Simulation summary

Task: estimate the MACE-MPA-0 (machine-learned potential) result for Cs₂InCrI₃Cl₃ (space group #42).
Answer: V/N 39 Å³/atom